{"compound": "amorphous Al2O3 with 7.2 OH per nm²", "system": "C atom (in CO2; bonded to 2 O, and to O of the surface) of reacted CO2 (turned into CHO3 (with OH from the slab, on Al)), coverage 0.90 per nm²", "method": "r²SCAN on r²SCAN+rVV10 geometries", "remark": "one small patch, and a learned potential made the glass; the surface is metastable, as it has a lower form; other products may be lower; less sure, as electrons probably drifted into a level that the hole pulls down", "Bader charge of C (with the core hole, counting its charge) [e]": 0.99, "adsorbate's gain of Bader electrons with the core hole (which overstates the charge transfer)": 0.79}
{"compound": "low-density amorphous InGaZnO4 (5.53 g/cm³)", "system": "O atom (of a hydroxyl; neighbours Zn at 1.93 Å (which has 4 O), Ga at 1.96 Å (5 O); H at 0.981 Å; 0.98 Å from the defect) at interstitial H (charge -1; as a hydroxyl; nearest metals Ga at 2.4 Å, Zn at 2.5 Å, Zn at 2.5 Å, Zn at 2.9 Å and Ga at 3.1 Å)", "method": "r²SCAN ΔSCF", "remark": "a learned potential made the glass; it may ionize in a larger cell; metals trap two of the electrons, and in HSE06 such forms are almost never as stable as charge +1; includes a lasting rearrangement of the glass; without the cell's charged background, about 0.2 eV higher per unit of positive charge", "core-level O 1s binding-energy shift (relative to its element's mean in the defect-free film) [eV]": 0.81}
{"compound": "O in place of one Al atom 4.2 Å below the Al/Ru-terminated RuAl(110) surface", "system": "O relaxes off the site", "method": "rev-vdW-DF2", "height of O above the clean surface's top atoms [Å]": -5.20, "displacement of O from the lattice site [Å]": 1.38, "distance from O to the nearest Al [Å]": 1.83, "distance from O to the nearest Ru [Å]": 2.11, "Bader charge of O [e]": -1.17, "largest displacement of a host atom [Å]": 0.21}
{"compound": "4H-SiC", "space_group": "P63mc", "system": "interstitial Ti, 4H polytype, charge 0, spin 1, about Cs symmetry, nucleus: Ti with 6 C at 2.13 to 2.36 Å and 6 Si at 2.20 to 2.46 Å, part of the defect and with the most spin", "method": "HSE06", "remark": "transition-metal guests' couplings missed their lab check; the ground state is unsure; the orbital term is left out, and may be large", "axial ⁴⁷Ti hyperfine coupling b (A∥ = a + 2b) [MHz]": -2.90}
{"compound": "gaseous Rh(iPr-amd)(cod)", "system": "cod: 1,5-cyclooctadiene, iPr-amd: N,N'-diisopropylacetamidinato", "method": "ωB97M-V//PBE0-D3(BJ)", "ground-state spin multiplicity": 1}
{"compound": "α-cristobalite SiO2(101) surface with 4.9 single silanol groups per nm²", "system": "Hf atom (in HHfI2O; bonded to O and 2 I, and to 2 O of the surface) of the adsorbed product of the step O-HfI3* + H2O → O-HfI2(OH)* + HI (earlier: HfI4 binds at O-H and loses I as HI), coverage 0.61 × 10¹⁴ cm⁻²", "method": "HSE06 ΔSCF on r²SCAN+rVV10 geometries", "remark": "not checked against measurements; the product may have lower forms; less sure for a transition metal in a compound", "core-level Hf 4f7/2 binding-energy shift (relative to Hf bonded to 4 I in gaseous HfI4) [eV]": -0.37}
{"compound": "non-polar Pbcn phase of HfO2 with 9.38% of the cations replaced by Ce", "system": "relaxed lattice parameters and positions (zero stress), one Hf29Ce3O64 SQS, no configurational averaging", "method": "r²SCAN+rVV10", "remark": "not checked against measurements", "energy relative to the polar Pca21 phase [meV per formula unit]": 60.8}
{"compound": "amorphous In2O3", "system": "O atom (bonded to 3 In; 2.78 Å from the defect) at interstitial H (charge -1; as H on metal; nearest metals In at 1.8 Å, In at 2.0 Å, In at 3.1 Å, In at 3.4 Å and In at 3.4 Å)", "method": "r2SCAN", "remark": "such values missed their lab check; a learned potential made the glass; usually not the lowest form at this charge; includes a lasting rearrangement of the glass", "quadrupole coupling C_Q of ¹⁷O [MHz]": 5.14, "field-gradient asymmetry η": 0.29}
{"compound": "rock salt Al0.75Sc0.25N with Be on 6.25% of the cation sites and compensating vacancies on 2.08% of the N sites", "system": "stress-free, one quasi-random Al33Sc12Be3N47 cell", "method": "r²SCAN+rVV10", "remark": "this method missed its lab check", "energy relative to the wurtzite phase [meV per formula unit]": 158.0}
{"compound": "clean Au(111)", "system": "ordered monolayer of the carboxylic acid C5H10O2 (R-COOH → RCOO* + ½ H2, R = butyl), coverage 5.49 molecules nm⁻², 2 per surface cell", "method": "rev-vdW-DF2", "remark": "this kind of calculation missed its lab check; without the herringbone reconstruction", "monolayer thickness (from the uncoated surface's top atom to the molecules', not counting H) [Å]": 7.1}
{"compound": "clean Ru(0001)", "system": "surface Ru atom (bonded to 9 Ru, and to N of the adsorbate; level with the adsorbate-free surface's top heavy atom; one of 2 alike) beside the adsorbed product of the step Ta(NMe2)5 → Ta(NMe2)4* + NMe2*, coverage 0.99 × 10¹⁴ cm⁻²", "method": "r²SCAN on r²SCAN+rVV10 geometries", "remark": "the product may have lower forms", "Bader charge of Ru (ground state) [e]": 0.11, "Bader charge of Ru (with the core hole, counting its charge) [e]": -0.18}
{"compound": "reaction Ru(tmm)(CO)3(g) + 20/3 [Al(CH3)2Cl]2(g) + 4/3 H2(g) → RuAl2(s) + 14/3 AlH(CH3)2(g) + 20/3 Al(CH3)Cl2(g) + 2 C2H2(g) + 3 CO(g) + 32/3 CH3(g)", "system": "tmm: trimethylenemethane", "method": "ωB97M(2) with measured sublimation enthalpies and rev-vdW-DF2's formation energy of the solid", "remark": "the same calculation in ωB97M-V missed its lab check", "reaction enthalpy at 298 K [eV]": 34.51}
{"compound": "Ni(PF3)2 on Ni/Si-terminated NiSi(111)", "method": "rev-vdW-DF2", "shortest bond from adsorbate Ni to surface Si [Å]": 2.32, "shortest bond from adsorbate Ni to surface Ni [Å]": 2.77, "longest Ni-P bond length within the adsorbate [Å]": 2.12, "F-P bond length within the adsorbate [Å]": 1.58}
{"compound": "c-silicon", "system": "N(i)–Sb(Si) pair, charge +2, atom: Sb with 4 Si at 2.57 to 2.69 Å, part of the defect", "method": "r²SCAN ΔSCF", "remark": "such values missed their lab check, which had only other elements; one k-point can split like atoms by about 0.3 eV", "core-level Sb 3d binding-energy shift (relative to Sb on Si's site at charge +1) [eV]": 0.24, "initial-state part of the Sb 3d shift (relative to Sb on Si's site at charge +1) [eV]": 0.31, "final-state (screening) part of the Sb 3d shift (relative to Sb on Si's site at charge +1) [eV]": -0.07}
{"compound": "gaseous CH3⁺", "system": "singlet, cation of: methyl radical", "method": "ωB97X-D3(BJ)", "Hirshfeld charge on the C atom [e]": 0.47, "Hirshfeld charge on each H atom [e]": 0.18}
{"compound": "hexagonal zinc(II) oxide", "space_group": "No. 186", "system": "I1 stacking fault on (0001), n = 10×10²⁰ cm⁻³", "method": "HSE06 on r²SCAN geometries", "remark": "not checked against measurements; the cell has little or no gap", "fault energy [mJ/m²]": 36.7}
{"compound": "m-zirconium oxide", "system": "H(i)–Sc(Zr) pair, charge 0, C1 symmetry, atom: the defect's H, with 1 O and 1 Sc as neighbours", "method": "r2SCAN", "single-atom (Einstein) wavenumber (stiffest axis, with all other atoms held) [cm-1]": 3304, "single-atom (Einstein) wavenumber (middle axis, with all other atoms held) [cm-1]": 899, "single-atom (Einstein) wavenumber (softest axis, with all other atoms held) [cm-1]": 790}
{"compound": "outward H diffusion at Rh(100)", "system": "H areal density 1.7 nm⁻², from the energetically preferred site 2.15–4.3 Å below the surface to that in the top 2.15 Å", "method": "RPBE on rescaled rev-vdW-DF2 geometries", "overall barrier (without zero-point energy) [eV]": 0.43}
{"compound": "reaction of SiF3(CH3) with H2O2 in water to give SiF3(OCH3) and H2O", "system": "solutes in molecular (undissociated) form, 1 M in pure water, implicit solvation only", "method": "ωB97M-V/SMD//B3LYP-D4", "remark": "checked against only a few measurements", "Gibbs energy of reaction at 25 °C [kJ/mol]": -306.4, "electronic energy of reaction [kJ/mol]": -324.8}
{"compound": "gas-phase dissociative ionization e⁻ + TiCp(NH2)3 → TiCp(NH2)2⁺ + NH2 + 2 e⁻", "method": "PBE0-D3(BJ)//ωB97X-D3(BJ)", "remark": "not checked against measurements", "thermochemical threshold energy at 0 K [eV]": 9.28}
{"compound": "a rearranged form of bare monoclinic HfO2(001), after replacing 2.8 O per nm² by S", "system": "1.05 nm² cell", "method": "RPBE//r²SCAN+rVV10", "shift of the vacuum level from the unmodified surface (against the potential deep in the slab) [eV]": 0.54}
{"compound": "reaction Cu(hfac)2(g) + 8/3 Al(CH3)3(g) → CuAl2(s) + 2/3 Al(hfac)(CH3)2(g) + 4/3 CF2CCHCCF(g) + 8/3 CO(g) + 4 CH4(g) + 4 HF(g)", "system": "hfac: hexafluoroacetylacetonate", "method": "r²SCAN+rVV10//rev-vdW-DF2", "remark": "this method missed its lab check, putting depositions too far uphill", "electronic reaction energy [eV]": 5.10, "reaction free energy with each gas at 1 bar (200 °C) [eV]": -1.33, "reaction free energy with each gas at 1 bar (300 °C) [eV]": -2.58, "reaction free energy with each gas at 1 bar (400 °C) [eV]": -3.82}
{"compound": "M-phase (P21/c) Hf0.5Zr0.5O2 (-111) film with 5 layers of metal ions and vacuum on both sides", "system": "Hf/Zr alternating plane by plane, after adsorption of 1 HCl per side per 44 Å² cell", "method": "LDA on r²SCAN+rVV10 geometries", "remark": "not checked against measurements", "surface energy (mean of both faces, relative to the crystal and free HCl at 0 K) [J/m²]": 0.53, "energy relative to the bulk monoclinic (P21/c) phase and free HCl at 0 K [meV per cation]": 144.8, "energy change from the bare film (per HCl taken up, negative if favorable) [eV]": -2.234}
{"compound": "a-Si3N4 with 4.3 NH2/nm² and 4.3 NH/nm²", "system": "reaction Ru(tmm)(CO)3 → Ru(tmm)(CO)2* + CO (Ru(tmm)(CO)3 = tricarbonyl(trimethylenemethane)ruthenium) at a full inhibitor layer of hexafluoroacetylacetone (enol) (bound by Hhfac + NH2* → C5HO2F6* + NH3; 1.7 per nm²), surface cell area 1.16 nm²", "method": "rev-vdW-DF2//r²SCAN+rVV10", "remark": "not checked against measurements; an unconfirmed saddle; its edge-sharing tetrahedra may be unusually reactive; one patch of a glass that a learned potential made; the slab has a lower form", "transition-state energy (relative to the separated reactants) [eV]": 2.15, "activation barrier (from the adsorbed state) [eV]": 2.59, "shift of the transition-state energy by the inhibitor (inhibited less uninhibited surface, each at its best site) [eV]": 1.17}